DFT results

1. thortveitite-type magnesium pyroarsenate: DFT-PBE shortest distance between two atoms 1.693 Å
2. Na$_6$ZnSn$_2$ (space group No. 12): DFT-PBE shortest distance between two atoms 2.606 Å
3. ordered Zr$_{0.5}$Ti$_{0.5}$Si$_{0.5}$Ge$_{0.5}$ (space group No. 11): DFT-PBEsol shortest distance between two atoms 2.497 Å
4. Mn2Fe3 (space group C2/m): DFT (LDA) shortest distance between two atoms 2.381 Å
5. AgGaSeTe (space group No. 9): DFT-PBEsol shortest distance between two atoms 2.452 Å
6. magnesium metagermanate (space group No. 12): DFT-PBE shortest distance between two atoms 1.777 Å
7. GeSiO4 (space group Cc): DFT-PBE shortest distance between two atoms 1.624 Å
8. Na2LiCo3O6 (space group C2/m): DFT-PBE shortest distance between two atoms 1.932 Å